First-principles data

GGA-PBEsol run on Sr2LiAuP2 in Pmm2 finished: isotropic shear modulus μ (Hill approximation) = 35.33 GPa, isotropic Young's modulus in the Voigt–Reuss–Hill (VRH) scheme = 87.93 GPa, Voigt-Reuss-Hill Poisson ratio ν_VRH = 0.244, aggregate compressional wave velocity VP = 4.356 km/s, aggregate shear-wave velocity VS = 2.533 km/s, Debye temperature (elastic) = 297.8 K
r²SCAN run on rhombohedral Co5 Fe1 Pd1 in R3m, -2.4% uniaxial strain along [11-20] finished: calculated VBM–CBM gap = 0.0 eV
r²SCAN run on hexagonal C2 Hf3 S2 Ti1 in P-6m2 finished: average DOS within approximately ±0.4 eV of the Fermi level = 0.231 states/eV per atom, total-energy difference E − E(ordered P3m1) = 2.965 meV per atom
GGA-PBEsol run on hexagonal As1 C2 Ge1 W4 in P-6m2 finished: mean atomic volume = 13 Å3/atom